DFT results

YbAl3 (ytterbium trialuminide), (311)-cut slab, t ≈ 8 Å, outermost Al atoms replaced with Ga by DFT (PBEsol) -> electron work function 3.5 eV
RuCoCu2Al5 (Imm2), (010) face, film 12.3 angstroms in thickness by MS-PBEl (remark: doubtful) -> electron work function 4.2 eV
In8Sn (I4/mmm), (001) face, film 5.0 angstroms in thickness by r2SCAN meta-GGA (remark: doubtful) -> electron work function 4.3 eV
Ca6AgGa5 (Cmmm), (010) face, film 15.3 angstroms in thickness by DFT (PBEsol) -> electron work function 3.2 eV
Sc4S (R-3m), (10-11) face, film 11.7 angstroms in thickness by DFT (PBEsol) -> electron work function 3.0 eV
Eu2RuH6 (Fm-3m), (110) face, film 10.4 angstroms in thickness by DFT (PBEsol) -> electron work function 2.6 eV
La2RuPd (Fm-3m), (110) surface, 7.5 Å film by r2SCAN meta-GGA -> electron work function 3.2 eV
L12 Pt3Ag (Pm-3m), (311) surface, 4.8 Å film by r2SCAN meta-GGA -> electron work function 5.4 eV